Computed values

* wurtzite GaN [P63mc], Fe on Ga's site next to In on Ga's site, net spin 4 μB at charge +1 and 5 μB at charge 0: r²SCAN (remark: such values missed their lab check) accepting-mode phonon energy ħΩ for charge state +1, along the +1/0 configuration coordinate 38 meV, relaxation energy in charge state 0, from the equilibrium geometry of charge state +1 0.42 eV, Huang–Rhys factor on the q = 0 potential energy surface, starting from the q = +1 structure 7.4, accepting-mode phonon energy ħΩ for charge state 0, along the +1/0 configuration coordinate 46 meV, free-to-bound emission linewidth at 0 K (electron capture in charge state +1) 0.40 eV
* diamond cubic silicon, complex of Zn at a substitutional site and N at a substitutional site, M<sub>tot</sub> = 1 μ_B at q = 0, M<sub>tot</sub> = 0 μ_B at q = -1: HSE06 (remark: such values missed their lab check) accepting-mode phonon energy ħΩ for charge state 0, along the 0/-1 configuration coordinate 12 meV, relaxation energy in charge state -1, from the equilibrium geometry of charge state 0 0.20 eV, Huang–Rhys factor on the q = -1 potential energy surface, starting from the q = 0 structure 14, accepting-mode phonon energy ħΩ for charge state -1, along the 0/-1 configuration coordinate 14 meV, free-to-bound emission linewidth at 0 K (electron capture in charge state 0) 0.12 eV